Calculated properties

CuO₈V₃ (space group Cm) | r²SCAN | nearest-neighbour V–O distance: 1.61 Å | nearest-neighbour Cu–O distance: 1.90 Å
SSe₄Zn₅ (space group P3m1) | r²SCAN | nearest-neighbour Zn–S distance: 2.34 Å | nearest-neighbour Zn–Se distance: 2.44 Å
Na₃P₃O₆N₃H₃·H₂O (space group C2) | r²SCAN | nearest-neighbour O–H distance: 0.98 Å | nearest-neighbour N–H distance: 1.02 Å | nearest-neighbour P–O distance: 1.50 Å | nearest-neighbour Na–O distance: 2.27 Å
Ho₆MnTe₂ (space group P-62m) | r²SCAN+rVV10 | nearest-neighbour Ho–Mn distance: 2.84 Å | nearest-neighbour Ho–Te distance: 3.17 Å
FeSbSe (space group P2₁/c) | r²SCAN | nearest-neighbour Fe–Se distance: 2.32 Å | nearest-neighbour Fe–Sb distance: 2.56 Å
RhNbO4 (space group I41md) | r²SCAN | nearest-neighbour Nb–O distance: 1.91 Å | nearest-neighbour Rh–O distance: 1.98 Å
CaBe2Ge2-type As₂NdNi₂ | r²SCAN | nearest-neighbour Ni–As distance: 2.37 Å | nearest-neighbour Nd–Ni distance: 3.13 Å
BBe₂F₂KO₃ (space group R32) | r²SCAN | nearest-neighbour B–O distance: 1.37 Å | nearest-neighbour Be–F distance: 1.52 Å | nearest-neighbour K–F distance: 2.74 Å